Calculated properties

According to r2SCAN, P$_{\mathrm{i}}$ diffusion in dinickel silicide (Pnma, no. 62) (at rest P takes a site of Si and pushes that atom out, at the highest saddle for diffusion along [010], P next to 5 Ni and 2 Si, host Ni displaced off the lattice sites) has a shortest phosphorus-nickel distance of 2.00 Å, a shortest phosphorus-silicon distance of 2.13 Å, a distance from P to the nearest ideal Ni lattice site (vacant) of 1.15 Å and a jump length of P of 2.05 Å.